Calculated properties

| crystal | space group | case | method | remark | result |
|---|---|---|---|---|---|
| CoNiSi2 | Pmc21 | (010) surface, 23.0 Å film | DFT (PBE) | doubtful: it includes the strain energy of another functional's geometry | surface energy 3.1 J/m2 |
| MgCuO2 (001) surface | I41/amd | slab thickness = 6.8 Å | DFT-LDA | - | density of states within about 0.2 eV of the Fermi energy 0.365 states/eV per atom |
| fluorite-type NiSi2 (111) surface | - | slab thickness = 15.6 Å | DFT (PBE) | doubtful: it includes the strain energy of another functional's geometry | surface energy 1.0 J/m2 |
| Ti8C5 | R-3m | neutral titanium vacancy (VTi) (3-fold site), 26 atoms/cell | r2SCAN meta-GGA | - | average nearest-neighbor outward relaxation at the defect site 0.086 Å; max. displacement of host atoms 0.086 Å |